Compound; Space group; Method; Result
Co4BaSb2O12; I4/m, tetragonal; r2SCAN+U; "mean Bader basin volume (Ba) 24.4 Å³; mean Bader basin volume (Co) 7.2 Å³; mean Bader basin volume (Sb) 9.0 Å³; mean Bader basin volume (O) 11.7 Å³"
RbAmTe2; R-3m; r2SCAN+rVV10; net magnetic moment 1.50 μB per atom
YCuZn11; C2/m; DFT-r2SCAN; "absorption of a small sphere in water (400 to 700 nm) 11 μm²/μm³; absorption of a small sphere in water (700 to 1350 nm) 4.0 μm²/μm³"
BaPt2ZnAl; I-4m2; DFT-r2SCAN; "electrons per atom (filled shells, Ba 5p) 6.0; band centre from the Fermi level (filled shells, Ba 5p) -13.25 eV; electrons per atom (filled shells, Pt 5d) 9.3; band centre from the Fermi level (filled shells, Pt 5d) -3.29 eV; electrons per atom (filled shells, Zn 3d) 10; band centre from the Fermi level (filled shells, Zn 3d) -7.32 eV"
Pa3Eu4O12; P1, triclinic; DFT-r2SCAN; formation energy -3.71 eV per atom
HfSeS; P21/m, monoclinic; r2SCAN with spin–orbit coupling; r2SCAN gap with the coupling 0.92 eV
MoMn2Se4; P1, triclinic; DFT-r2SCAN; "elastic constant (C11) 84.1 GPa; elastic constant (C12) 9.7 GPa; elastic constant (C13) 5.5 GPa; elastic constant (C22) 79.3 GPa; elastic constant (C23) 9.2 GPa; elastic constant (C33) 76.1 GPa"
SnGaRhNiLa; P4/nmm, tetragonal; DFT-r2SCAN; "states at the Fermi level per eV per atom of its element (Sn 5s) 0.055; states at the Fermi level per eV per atom of its element (Sn 5p) 0.42"
AuSb; Fm-3m, cubic; DFT-r2SCAN; "unscreened plasma energy of free electrons 9.95 eV; lowest plasmon 9.60 eV; plasmonic quality −ε1/ε2 at 633 nm 1.3; sunlight absorbed by an opaque piece 16 %; daylight through a 10 nm film 17 %; mean interband ε2 from 800 to 2500 nm 25"
TlRb2CsCl4; P2/m, monoclinic; r2SCAN+rVV10; "electrons per atom (filled shells, Tl 6p) 0.7; electrons per atom (filled shells, Cl 3p) 5.7; band centre from the valence band top (filled shells, Cl 3p) -1.05 eV"
SrCo(PO4)2; C2/m; r2SCAN+U; "elastic constant (C11) 142 GPa; elastic constant (C12) 56.6 GPa; elastic constant (C13) 29.9 GPa; elastic constant (C22) 261 GPa; elastic constant (C23) 67.2 GPa; elastic constant (C33) 140 GPa"
Y5Si3H; P63/mcm, hexagonal; DFT-r2SCAN; "unscreened plasma energy of free electrons 2.14 eV; least unscreened plasma energy over polarisations 1.81 eV; lowest plasmon 14.66 eV; sunlight absorbed by an opaque piece 55 %; daylight through a 10 nm film 29 %; width of hyperbolic range 0.00 eV"
CsMnCl3·2H2O; Pcca; r2SCAN+U; mean electron effective mass 0.46 electron masses
IrFe2O6; P42/mnm, tetragonal; r2SCAN+U; "shear modulus 84.6 GPa; Young's modulus 222 GPa; Poisson ratio 0.31; density 7.06 g/cm³; hydrostatic bulk modulus 198 GPa; universal anisotropy index 1.7"
CsThBS4; P21/m; r2SCAN+rVV10; mean electron effective mass 2.60 electron masses
Ag4TeSe2; P1; DFT-r2SCAN; "electron mass (at 8° from [1−11]) 0.18 m_e; electron mass (at 16° from [1−1−1]) 0.21 m_e; electron mass (at 13° from [110]) 0.50 m_e"